{"formula": "β-Al₁.₂₅In₀.₂₅Ga₀.₅O₃/β-Al₀.₂₅In₀.₂₅Ga₁.₅O₃ heterostructure grown on β-Al₁.₂₅In₀.₂₅Ga₀.₅O₃(001)", "xc": "a dielectric-dependent hybrid+SOC", "conduction band lineup (β-Al₀.₂₅In₀.₂₅Ga₁.₅O₃ measured from β-Al₁.₂₅In₀.₂₅Ga₀.₅O₃) [eV]": -0.692, "calculated band gap Eg of β-Al₁.₂₅In₀.₂₅Ga₀.₅O₃ [eV]": 5.997, "calculated band gap Eg of β-Al₀.₂₅In₀.₂₅Ga₁.₅O₃ [eV]": 5.111}
{"formula": "P4₂/mnm RuO₂(100)/Pm-3m LaAlO₃(110) Schottky contact", "xc": "r²SCAN+rVV10 with HSE06 band edges", "remark": "this method failed a lab check: a barrier's change between two metals on one substrate", "electron injection barrier [eV]": 2.42, "hole injection barrier [eV]": 2.45}
{"formula": "Fm-3m TiN(100) with a Fm-3m LaTe(100) overlayer", "xc": "r²SCAN+rVV10", "ideal work of separation (W_sep) [J/m^2]": 0.82, "shortest interatomic distance across the interface [Å]": 2.55, "contact potential [eV]": 0.16}
{"formula": "I-4 ZnIn₂Se₄(100) with a Pnma Mg₂SiO₄(101) overlayer", "xc": "r²SCAN+rVV10", "ideal work of separation (W_sep) [J/m^2]": 0.63, "shortest interatomic distance across the interface [Å]": 2.14, "interfacial dipole energy [eV]": -1.95}
{"formula": "Ir gate on a-HfO₂", "xc": "DFT-r2SCAN", "remark": "a learned potential made the glass; this method failed a lab check: effective work function on HfO₂", "effective work function of the metal on the dielectric [eV]": 4.733}
{"formula": "Fddd Sc₂Te₃(001) with an I4/mmm Ba₂ZrS₄(001) overlayer", "xc": "r²SCAN+rVV10", "ideal work of separation (W_sep) [J/m^2]": 0.52, "shortest interatomic distance across the interface [Å]": 2.48, "interfacial dipole energy [eV]": -1.71}
{"formula": "Fm-3m Rh₂P(110) with a Pm-3m TiRu(110) overlayer", "xc": "r²SCAN+rVV10", "ideal work of separation (W_sep) [J/m^2]": 4.20, "shortest interatomic distance across the interface [Å]": 2.45, "contact potential [eV]": -0.40}
{"formula": "R-3m B₆As(01-12) with a P6₃/mmc Ti₂AlN(0001) overlayer", "xc": "r²SCAN+rVV10", "remark": "this method failed a lab check: work of separation", "ideal work of separation (W_sep) [J/m^2]": 4.88}
{"formula": "Si(001)/CaSi interface, with Y segregation", "xc": "DFT-r2SCAN", "specific interface energy γi [J/m^2]": 0.31}
{"formula": "Sc(0001) on CaF2(111) (fluorite structure)", "xc": "r²SCAN+rVV10", "separation between the metal and substrate slabs [Å]": 2.04}
{"formula": "Pa-3 MgSe₂(100) on P-4m2 InGaSb₂(001) [zincblende (100)]", "xc": "r²SCAN+rVV10 with HSE06 band edges", "valence band lineup (MgSe₂ measured from InGaSb₂) [eV]": -1.44, "conduction band lineup (MgSe₂ measured from InGaSb₂) [eV]": 1.11}
{"formula": "4H-SiC(0001)/CuGa₂ interface", "xc": "r²SCAN with HSE06 band edges", "remark": "this method failed its lab check", "electron injection barrier [eV]": 1.46, "hole injection barrier [eV]": 1.68}
{"formula": "InGaAs₂(001)/CuAl interface", "xc": "r²SCAN with HSE06 band edges", "remark": "this method failed its lab check", "electron injection barrier [eV]": -0.15, "hole injection barrier [eV]": 0.67}
{"formula": "P6₃/mmc MoS₂(0001) on R-3c Ga₂O₃(0001)", "xc": "r²SCAN+rVV10 with HSE06 band edges", "valence band lineup (MoS₂ measured from Ga₂O₃) [eV]": 1.49, "conduction band lineup (MoS₂ measured from Ga₂O₃) [eV]": -1.70}
{"formula": "P-62m CaP(10-10) on C2/c Nb₂O₅(100)", "xc": "r²SCAN+rVV10 with HSE06 band edges", "valence band lineup (CaP measured from Nb₂O₅) [eV]": 3.99, "conduction band lineup (CaP measured from Nb₂O₅) [eV]": 0.91}
{"formula": "Cmcm Hf3AlN(021) on I-42d MgSiAs2(101)", "xc": "r²SCAN+rVV10 with HSE06 band edges", "remark": "this method failed a lab check: a barrier's change between two metals on one substrate", "electron injection barrier [eV]": 0.50, "hole injection barrier [eV]": 1.26}
{"formula": "Fm-3m CaO(100) on P-3m1 La₂O₃(0001)", "xc": "r²SCAN+rVV10 with HSE06 band edges", "valence band lineup (CaO measured from La₂O₃) [eV]": 0.59, "conduction band lineup (CaO measured from La₂O₃) [eV]": 0.62}
{"formula": "NiAl(110) contact to ML WSSe (Se side down)", "xc": "r²SCAN+rVV10", "unrelaxed work of separation W_sep [J/m^2]": 0.356, "sheet-to-surface distance [Å]": 3.514, "contact work function [eV]": 4.881, "vacuum-level shift ΔE_vac upon sheet adsorption [eV]": 0.532}
{"formula": "W(110)–β-NaFeO2-structured LiGaO₂(010) interface", "xc": "r²SCAN+rVV10", "remark": "the interface didn't stay intact; this method failed a lab check: a work of adhesion's change between two substrates", "separation work [J/m^2]": 2.19, "work of adhesion (lesser of the work of separation and twice the metal surface energy) [J/m^2]": 2.19, "contact angle [deg]": 116}
{"formula": "AlN(0001)/CrB interface", "xc": "r²SCAN with HSE06 band edges", "remark": "this method failed its lab check", "electron injection barrier [eV]": 2.65, "hole injection barrier [eV]": 2.96}
{"formula": "Pm-3m ZrRh₃(100)/Pm-3m Mg₃NF₃(100) Schottky contact", "xc": "r²SCAN+rVV10 with HSE06 band edges", "remark": "this method failed a lab check: a barrier's change between two metals on one substrate", "electron injection barrier [eV]": 2.14, "hole injection barrier [eV]": 3.35}
{"formula": "P6₃/mmc AgCoO₂(0001) with an I4/mmm NbGa₃(101) overlayer", "xc": "r²SCAN+rVV10", "shortest interatomic distance across the interface [Å]": 1.90, "interfacial dipole energy [eV]": 0.30}
{"formula": "P-6m2 InSe(0001) on Pnma GeS(001)", "xc": "r²SCAN+rVV10 with HSE06 band edges", "valence band lineup (InSe measured from GeS) [eV]": -0.61, "conduction band lineup (InSe measured from GeS) [eV]": -1.19}
{"formula": "6H-SiC(0001)/ZrGa interface", "xc": "DFT-r2SCAN", "specific interface energy γi [J/m^2]": 1.78}